Simulation summary

- MoZnO4 (space group #14): DFT (r2SCAN) Mo NQCC (absolute value) 3.20 MHz, Mo NQR frequency ν_NQR (highest line) 0.858 MHz